Computed values

When the (001) surface plane of Nb₂W₅ in C2/m, no. 12 (film thickness 10.5 Å) is calculated with PBE, the DOS within ~0.2 eV of EF is 0.835 states/eV per atom.